Pb$_{5}$Ge$_{3}$O$_{8}$ (I4mm, tetragonal) by TM → onset of strong absorption (10 per μm) 2.523 eV, reflectance at 589 nm 26.94 %, refractive index at 589 nm 3.116, extinction coefficient at 589 nm 0.343, refractive index at 193 nm 1.793, extinction coefficient at 193 nm 1.520